At the r²SCAN+U level, MnScTiO5 (space group Cc) shows a magnetization M of 0.0 μ_B/atom.
At the r²SCAN level, BaB4O7 (space group Pmn21, no. 31) shows a crystallographic density Dx of 4.56 g/cc, a formation energy with respect to competing phases of -12 meV per atom and a cohesion energy of 6.70 eV/atom. Experimentally, BaB4O7 (monoclinic, P21/c) has a density of 3.57 g/cm³ (single crystal).
According to r²SCAN, K3OsNb2O6(BO3)2 (space group Ima2, no. 46) has an average volume per atom of 13 Å3/atom.
At the r²SCAN level, GdZrO4 (space group P-1, no. 2) shows a formation energy of -3.4 eV/atom.
At the r²SCAN+rVV10 level, ordered ZnSe0.5S0.5 (space group Pca21, no. 29) shows a magnetization M of 0.0 μ_B/atom.
At the r²SCAN+rVV10 level, Cu2Mo2Te5 (space group P312, no. 149) shows a crystallographic density Dx of 7.38 g/cc, a formation energy with respect to competing phases of 23 meV per atom, a cohesion energy of 3.85 eV/atom and a density of states at the Fermi level of 0.12 per eV per atom.
According to r²SCAN, Cr2Th3N6 (space group I4/mmm) has a crystallographic density Dx of 10.15 g/cc, a cohesion energy of 6.35 eV/atom and a density of states at the Fermi level of 0.237 per eV per atom.
At the r²SCAN level, BaSO4 (space group P-43m) shows a formation energy of -2.3 eV/atom. In experiments on BaSO4 (barite, Pnma), the formation enthalpy is -1465 kJ/mol, or -2.531 eV/atom (298 K).
At the r²SCAN+U level, Cu3WO5 (space group Pc, no. 7) shows a calculated direct gap Eg^dir of 0.58 eV.
According to G0W0 from r²SCAN, NaLi2Ti3H3F18 (space group P1) has a min. Eg^dir (G0W0, r2SCAN start) of 9.18 eV and a ΔEg (direct minus fundamental, G0W0 from r²SCAN) of 0.00 eV.
At the r²SCAN level, Sc3Si2 (space group P4/mbm, no. 127) shows an average volume per atom of 19 Å3/atom.
At the r²SCAN level, Ti2FePd (space group Fm-3m, no. 225) shows a magnetization M of 0.0 μ_B/atom.
According to r²SCAN+rVV10, Na2CdOF2 (space group I4/mmm, no. 139) has a K0 of 86 GPa.
According to r²SCAN+U, Fe2Ti8O19 (space group P-1) has a G-modulus of 106 GPa and an E of 274 GPa.
At the r²SCAN+U level, AlRhTiO5 (space group P2/c, no. 13) (no spin) shows a calculated direct gap Eg^dir of 0.75 eV.
According to r²SCAN+rVV10, TaCo2As3 (space group P-6m2, no. 187) has a crystallographic density Dx of 9.86 g/cc, a formation energy with respect to competing phases of 59 meV per atom, a cohesion energy of 4.92 eV/atom and a density of states at the Fermi level of 0.51 per eV per atom.
According to r²SCAN+rVV10, AgSbSe (space group P-1, no. 2) has an average volume per atom of 27 Å3/atom.
According to r²SCAN+rVV10, YNi4PSe4 (space group P3m1, no. 156) (remark: the magnetic order is undecided) has a magnetization M of 0.1 μ_B/atom.
At the r²SCAN+rVV10 level, InSnBSe5 (space group C2/m, no. 12) shows a formation energy of -0.4 eV/atom.
According to r²SCAN, NaAuHfO3 (space group P21/m, no. 11) has a formation energy of -2.3 eV/atom.
At the HSE level, Cu2CrO5 (space group I41/a, no. 88) shows a calculated energy gap of 2.9 eV.
At the GGA-PBEsol level, Al2S3 (space group R-3c) shows a crystallographic density Dx of 2.92 g/cc and a formation energy with respect to competing phases of 10 meV per atom. Measurements on Al2S3 (R-3c) find a density of 2.36 g/cm³ (γ).
According to r²SCAN, Au2RuO6 (space group C2/m) has an average volume per atom of 15 Å3/atom.
According to r²SCAN+DMFT at 600 K with J = 0.55 eV and a fixed double counting, paramagnetic, TiMn2GaC2 (space group P63/mmc, no. 194) (j: 0.55, double counting: fixed, bands: r2scan, kelvin: 600) has a paramagnetic DMFT band gap of 0.0 eV.